DFT results

Within r²SCAN+rVV10, a-Ta0.78Hf0.13Si0.09O2.39 (remark: a learned potential made the glass) is found to have a density of 7.049 g/cm³, a Young's modulus of 87.7 GPa, a mean coordination of the cations of 5.47, a mean bond length of 1.948 Å and a formation energy of -3.09 eV/atom.
a-As0.45Te0.37Se0.18 was studied in r²SCAN+rVV10 (remark: a learned potential made the glass), where its density equals 5.056 g/cm³, its Young's modulus equals 18.2 GPa, its mean coordination equals 2.48, its mean bond length equals 2.572 Å and its formation energy equals 0.0746 eV/atom.
Within r²SCAN with HSE06's shift, amorphous hafnium lanthanum oxynitride (Hf0.62La0.38O1.164N0.431) (remark: a learned potential made the glass) is found to have a theoretical Tauc gap of 3.68 eV and a refractive index at 633 nm of 2.263.
Within r²SCAN+rVV10, a-In0.38Sn0.36Al0.18Hf0.08O1.72 (remark: a learned potential made the glass) is found to have a density of 6.610 g/cm³, a Young's modulus of 144 GPa, a mean coordination of the cations of 5.72, a mean bond length of 2.077 Å and a formation energy of -2.20 eV/atom.